Simulation summary

1. Si(100)-(2×1), with one H on each dimer atom, reaction HfCpCl3 → Hf(C5H5)Cl2* + Cl* (opening one of the surface's Si-Si bonds; HfCpCl3 = trichloro(cyclopentadienyl)hafnium), 1.18 nm² cell: r2SCAN+rVV10 d_Hf-Si (new bond, product state) 2.62 Å, d_Cl-Si (new bond, product state) 2.07 Å